DFT results

PrLiS2 in R-3m, rhombohedral by G0W0 from HSE06 (remark: 4f levels left out) => min. Eg^dir (G0W0, HSE06 start) 4.32 eV, Eg^dir − Eg (HSE06+G0W0) 0.86 eV
defect chalcopyrite ZnGa2Te4 in I-4 by HSE06+D3 => magnetization M 0.00 μB per atom
KSbS2 in C2/c by r2SCAN+rVV10 => energy release (−ΔE) on reactive uptake of O2 4.74 eV per molecule, O2 uptake by weight in the first reaction step 7.1 %
spinel Fe2ZnO4 in Fd-3m, cubic by G0W0 from HSE06 => minimum spin-conserving direct band gap (HSE06+G0W0) 3.73 eV, CBM exchange splitting (G0W0, HSE06 starting point) 0.00 eV, G0W0 quasiparticle band gap with an HSE06 starting point 3.71 eV, exchange splitting of the valence band maximum from G0W0 on top of HSE06 0.00 eV [experiment: band gap 1.9 eV (spinel)]
orthorhombic Mn2B by r2SCAN+DMFT at 600 K with a fixed double counting, paramagnetic => charge gap of the paramagnetic DMFT solution 0.0 eV, largest DMFT instantaneous on-site magnetic moment (z component) 2.00 μ_B, largest long-lived local moment of the paramagnet along a single axis from dynamical mean-field theory 0.43 μ_B [experiment: Mn2B (phase not stated): band gap 0 eV (a metal, no gap)]
Ag2AlBO4 in I-4 by AFQMC on cohesion (with the RPA's size correction) => E_coh (AFQMC) 5.19 eV/atom, correlation fraction of the cohesive energy (E_coh^corr/E_coh) 35 %
YSb3Se6 in P21/m, monoclinic by hybrid DFT (HSE06) => calculated bandgap 1.22 eV
ThNi5Ge2 in Immm, no spin by DFT (r2SCAN) => volume per atom 14.4 Å3/atom